DFT results

Crystal & Symmetry & System & Method & Result \\
\hline
BaP2Pd2 & I4/mmm, no. 139 & wavelength: 633, thickness: 10 & PBEsol & least plasma energy over polarisations 3.35 eV; ratio of the second-greatest to the greatest of the three principal plasma energies 1; reflectance at 633 nm 46 %; plasmonic quality −ε1/ε2 at 633 nm 0.30; lightness L* 66; redness a* 6 \\
BSeBr & P21/c & - & r2SCAN+D4 & formation energy -0.31 eV/atom \\